First-principles data

Crystal; Case; Method; Remark; Result
C on Ga's site with added H near the interface of Al2O3 on GaN(0001); d = 5.9 Å into GaN, interface 1: Ga-polar GaN(0001)/Al2O3; DFT-HSE06; "one site in one model; the passivant doesn't stay bonded at the defect; this method missed its lab check"; thermodynamic charge transition level ε(+2/0) referenced to the GaN valence band maximum 2.19 eV
an N vacancy near the interface of SiO2 on the polar faces of GaN; 0.7 Å into the GaN from interface 2, the N face, (000-1), of GaN against SiO2, at a site bonded to 3 Ga + 1 Si; DFT-r2SCAN; "one site in one model; a metastable level in HSE06; the defect moves or rebonds away from this site; includes a wider rearrangement of the stack; the same calculation in HSE06 missed its lab check"; thermodynamic charge transition level ε(+3/+2) referenced to the GaN valence band maximum 1.60 eV
N vacancy plus O close to the interface between Si3N4 and a polar face of GaN; amorphous Si3N4 on GaN(0001) (Ga face), interface no. 1, 1.5 Å from the interface into the Si3N4; TASK; "one site in one model; a metastable level in HSE06; the defect moves or rebonds away from this site; the same calculation in HSE06 missed its lab check"; thermodynamic charge transition level ε(+1/0) referenced to the GaN valence band maximum 2.70 eV
H interstitial near where HfO2 meets the (0001) face of GaN; depth 0.1 Å in GaN from interface 2 (N-polar (000-1) GaN/HfO2), q = +1: bonded to 1 N, q = -1: bonded to 3 Hf; DFT-r2SCAN; "one site in one model; one charge is only metastable; the H stays a proton, with its electrons on the stack's own atoms; the same calculation in HSE06 missed its lab check"; thermodynamic charge transition level ε(+1/0) referenced to the GaN valence band maximum 3.16 eV
oxygen vacancy near the Al2SiO5/GaN(0001) interface; depth 2.5 Å in a-Al2SiO5 from interface 2 (N-face GaN (000-1) against Al2SiO5), site coordinated by 1 Al and 1 Si; TASK; "one site in one model; a metastable level in HSE06; a nearby site is lower; a lower state of another sort isn't counted; not converged with the cell's size; a lower structure may be missing; the same calculation in HSE06 missed its lab check"; thermodynamic charge transition level ε(+2/+1) referenced to the GaN valence band maximum 2.05 eV